Calculated properties

With r2SCAN with half a core hole, we obtain for an O atom (of a hydroxyl; neighbours In at 2.17 Å (which has 5 O), In at 2.32 Å (6 O), In at 2.34 Å (6 O); H at 0.974 Å; 0.97 Å from the defect) at interstitial H (charge +1; as a hydroxyl; nearest metals Zn at 2.4 Å, In at 2.4 Å, In at 2.7 Å, In at 2.8 Å and In at 3.0 Å) in amorphous phase of In-Ga-Zn-O with 4:2:3 cation stoichiometry (broadening width 1 eV, energies corrected to reproduce the experimental peak in ZnO) (remark: such values missed their lab check; a learned potential made the glass) an onset of the O K-edge absorption (where the cross-section reaches 0.25 Mb) of 533.20 eV, a centroid of the O K-edge absorption (over 528 to 548 eV) of 540.14 eV, a peak energy of the O K-edge absorption (1st of 4 peaks) of 534.8 eV, a peak energy of the O K-edge absorption (2nd of 4 peaks) of 539.5 eV, a peak energy of the O K-edge absorption (3rd of 4 peaks) of 541.7 eV and a peak energy of the O K-edge absorption (4th of 4 peaks) of 546.3 eV.

With HSE, we obtain for substitutional Ge on the Al site in ordered In$_{0.25}$Al$_{0.75}$P in P$\bar{4}$3m (ordered alloy, chemical potentials referenced to the elemental phases) (remark: not checked against measurements) a formation energy with Fermi level in mid gap of 1.56 eV, a most stable charge with Fermi level in mid gap of 1 e, a formation energy with Fermi level at valence band top (charge +1) of 0.35 eV and a formation energy with Fermi level at valence band top (charge 0) of 2.46 eV.